1. Y$_3$P$_2$Te (space group P6$_3$/mmc): r2SCAN+rVV10 formation energy per atom -1.87 eV/atom